Computed values

Calculations on Sr3Co2MoO9 in P63/mmc with PBE+U yield a maximum spin magnetic moment on a single atom of 0.000 μ_B.
Calculations on rhombohedral Fe₁₇YSm in R3m with PBE yield an enthalpy of formation of 0.01 eV per atom.
Calculations on monoclinic CoFe₇ in P2/m (-3% strain applied along the [010] axis) with r2SCAN yield a total magnetic moment per atom of 2.47 Bohr magnetons per atom.
With PBEsol, we obtain for tetragonal ordered Si₂.₅Ge₀.₅C₂ in I4̄m2 (+1.5% strain applied along the [001] axis) a total energy per atom referenced to zero strain of 2.167 meV per atom and a uniaxial stress (tension positive) of 2.974 GPa.
With PET-MAD-S 1.6 (machine-learned potential), we obtain for TlInN2 in P3m1 a bulk elastic modulus of 117 GPa.
With r2SCAN, we obtain for AuAg2CuIn12 in Pmm2 (at 0.5 GPa) a DOS within ~0.4 eV of E_F of 0.323 states/eV per atom.
Calculations on rhombohedral dibarium nitride in R3̄m with PBE yield a ρλ perpendicular to the c-axis of 25.23 10⁻¹⁶ Ω m² and a c-axis resistivity–mean free path product of 125.2 10⁻¹⁶ Ω m².
With LDA, we obtain for In4PAs2Sb in Pmm2 (+2.4% biaxial strain in the (001) plane) a volume of 28.9 Å³/atom.
With PET-OMat-S (machine-learned potential), we obtain for monoclinic Ti₄ZrHfN₆ in C2 (+2.25% shear, axes [001] and [010]) a total energy per atom referenced to zero strain of 2.256 meV per atom and a σ_shear of 3.101 GPa.
Calculations on trigonal ordered Ta₀.₇₅Nb₀.₂₅S₁.₇₅Se₀.₂₅ in P3m1 (+3% isotropic strain within the (0001) plane) with PBE+D3(BJ) (remark: doubtful) yield a DOS within ~0.4 eV of E_F of 0.681 states/eV per atom.
Calculations on RuVCN in P63mc with r2SCAN yield an enthalpy of formation of -0.19 eV per atom.
With LDA, we obtain for trigonal CrMoW₂N₄ in P3̄m1 (remark: doubtful: the average over energy may be far from the value at the Fermi level itself, and can even change the other way) a DOS within ~0.2 eV of E_F of 0.480 states/eV per atom.